Crystal; Symmetry; Theory; Result
ordered K0.5Na0.5F; R-3m; r²SCAN; "mean Bader basin volume (K) 18.1 Å³; mean Bader basin volume (Na) 8.4 Å³; mean Bader basin volume (F) 17.2 Å³"
MgNa2SiO4; Pna21; r²SCAN; "mean Bader basin volume (Na) 8.8 Å³; mean Bader basin volume (Mg) 5.1 Å³; mean Bader basin volume (Si) 2.8 Å³; mean Bader basin volume (O) 18.9 Å³"
Ga2SrTe4; Cccm; r2SCAN+rVV10; "mean Bader basin volume (Sr) 21.2 Å³; mean Bader basin volume (Ga) 16.7 Å³; mean Bader basin volume (Te) 43.0 Å³"
W5CrIr6; Immm; r²SCAN; "mean Bader basin volume (W) 13.1 Å³; mean Bader basin volume (Cr) 9.6 Å³; mean Bader basin volume (Ir) 16.8 Å³"
Pt3SrGe2; P6/mmm; r²SCAN; "mean Bader basin volume (Sr) 17.9 Å³; mean Bader basin volume (Pt) 21.9 Å³; mean Bader basin volume (Ge) 14.2 Å³"
Tm3CeS6; P21/m; r²SCAN; "mean Bader basin volume (Ce) 19.7 Å³; mean Bader basin volume (Tm) 14.4 Å³; mean Bader basin volume (S) 27.8 Å³"
GaAg4La; F-43m; r²SCAN; "mean Bader basin volume (La) 21.9 Å³; mean Bader basin volume (Ag) 19.5 Å³; mean Bader basin volume (Ga) 23.3 Å³"
CaCF; C2/m; r²SCAN; "mean Bader basin volume (Ca) 12.1 Å³; mean Bader basin volume (C) 17.5 Å³; mean Bader basin volume (F) 13.9 Å³"
CuSr2O2I2; I4/mmm; r2SCAN+U+rVV10; "mean Bader basin volume (Sr) 17.1 Å³; mean Bader basin volume (Cu) 10.9 Å³; mean Bader basin volume (O) 13.0 Å³; mean Bader basin volume (I) 44.6 Å³"
Cu2Ag5F12; Cm; r2SCAN+U; "mean Bader basin volume (Ag) 16.4 Å³; mean Bader basin volume (Cu) 8.6 Å³; mean Bader basin volume (F) 13.0 Å³"
Co2Na5S4Br; I4mm; r²SCAN; "mean Bader basin volume (Na) 9.8 Å³; mean Bader basin volume (Co) 13.6 Å³; mean Bader basin volume (S) 33.5 Å³; mean Bader basin volume (Br) 46.3 Å³"
C7H5CuN6S; P21/c; r2SCAN+rVV10; "mean Bader basin volume (Cu) 13.3 Å³; mean Bader basin volume (C) 9.8 Å³; mean Bader basin volume (N) 13.9 Å³; mean Bader basin volume (H) 4.9 Å³; mean Bader basin volume (S) 29.4 Å³"